formula	space group	method	result
TiHf2O6	#60	DFT (r2SCAN)	formation energy -3.65 eV/atom
AlSr3P3	#64	hybrid DFT (HSE06)	computed band gap 1.79 eV
Cd2GeSiP4	I-4	hybrid DFT (HSE06)	computed band gap 2.09 eV
Cd2SrO3	#63	Boltzmann equation in r2SCAN	Wigner coherence term as a fraction of the total lattice thermal conductivity at 300 K (r2SCAN, Boltzmann transport) 6.30 %; anisotropy factor κ_lat(max)/κ_lat(min) at T = 300 K from the BTE with the r2SCAN meta-GGA 2.33; lowest principal lattice thermal conductivity at 300 K from the phonon Boltzmann equation with r2SCAN force constants 3.59 W/m·K; mean relative phonon linewidth at 300 K (BTE, r2SCAN) 6.29 %; κ_l,avg at T = 300 K (r²SCAN) 5.31 W/m·K